Cd0.625Zn0.375Te [No. 186], substitutionally disordered alloy / r2SCAN+rVV10 / formation energy: -0.51 eV/atom
CaB2C2 [No. 140] / DFT (r2SCAN) / formation energy: -0.43 eV/atom
chalcopyrite zinc tin arsenide / r2SCAN+rVV10 / formation energy: -0.25 eV/atom [measured: formation enthalpy -58.6 kJ/mol]
ZnMgPN3 [No. 36], substitutionally disordered alloy / DFT (r2SCAN) / formation energy: -0.83 eV/atom
Mn0.25Ti0.75B2 [No. 191], substitutionally disordered alloy / DFT (r2SCAN) / formation energy: -0.88 eV/atom
Sr0.029Hg0.971Se [No. 216], substitutionally disordered alloy / r2SCAN+rVV10 / formation energy: -0.28 eV/atom
NiCaBa [No. 12] / r2SCAN+rVV10 / formation energy: 0.03 eV/atom
LuTa0.65Nb0.35O4 [No. 15], substitutionally disordered alloy / DFT (r2SCAN) / formation energy: -3.49 eV/atom